Compound & Symmetry & System & expt. & Method & Remark & Surface energy per unit area [J m-2] \\
\hline
MgCdSn2P4 & I-4 & (110) surface & - & r²SCAN+rVV10 & - & 0.87 \\
Hf$_{2}$AuAl$_{3}$(0001) surface & No. 166 & - & - & r²SCAN+rVV10 & - & 2.12 \\
MoCr$_{3}$(010) surface & No. 63 & - & - & r2SCAN & - & 2.70 \\
ordered Mg$_{0.8}$Hg$_{0.2}$S(112) surface & No. 12 & - & - & r²SCAN+rVV10 & - & 0.66 \\
BaInAs(101) surface & No. 62 & - & - & r²SCAN+rVV10 & - & 0.72 \\
Mn$_{3}$FeGe$_{2}$(101) surface & No. 38 & - & - & r²SCAN+rVV10 & - & 1.43 \\
InSbSe(201) surface & No. 62 & - & - & r2SCAN & may be polar & 0.46 \\
LaSbTe(102) surface & No. 62 & - & - & r²SCAN+rVV10 & perhaps lowered by a distortion & 0.77 \\
BaAg$_{2}$(10$\bar{1}$2) surface & No. 74 & - & - & r2SCAN & - & 0.64 \\
ordered In$_{1.5}$Al$_{0.5}$O$_{3}$(21$\bar{3}$1) surface & No. 148 & - & - & r2SCAN & may be polar & 1.32 \\
Sc$_{4}$Zn$_{3}$Ga(01$\bar{1}$2) surface & No. 166 & - & - & r2SCAN & - & 1.56 \\
antiperovskite Ti$_{3}$InN(111) surface & - & - & - & r2SCAN & - & 1.87 \\
Cs$_{3}$LuI$_{6}$(100) surface & No. 5 & - & - & r²SCAN+rVV10 & perhaps lowered by a distortion & 0.13 \\
PdAg$_{2}$S(530) surface & No. 63 & - & - & r²SCAN+rVV10 & - & 0.96 \\
AgHg2AlTe4 & I-4 & (001) surface & - & r²SCAN+rVV10 & - & 0.37 \\
2H-AgGaO2 & P63/mmc & (10-10) surface & - & r2SCAN & - & 0.85 \\
Si$_{2}$BP(211) surface & No. 122 & - & - & r²SCAN+rVV10 & may be polar & 1.97 \\
β-SeO$_{2}$(100) surface & - & - & - & r²SCAN+rVV10 & - & 0.43 \\
M-type YTaO$_{4}$(010) surface & - & - & - & r2SCAN & - & 0.80 \\
TaMn2Pd9 & I4/mmm & (116) surface & - & r2SCAN & - & 1.57 \\
CaNi2Sn & P63/mmc & (0001) surface, no spin & - & r2SCAN & - & 0.95 \\
GaAs(100) surface & - & - & GaAs (F-43m): surface energy = 0.87 J/m² ((110) face, fracture energy, fracture experiments) & r2SCAN & - & 0.97 \\
arsenopyrite-type RuSbTe(100) surface & - & - & - & r²SCAN+rVV10 & - & 1.16 \\
Sc$_{3}$Se$_{2}$S$_{2}$(001) surface & No. 12 & - & - & r2SCAN & - & 0.48 \\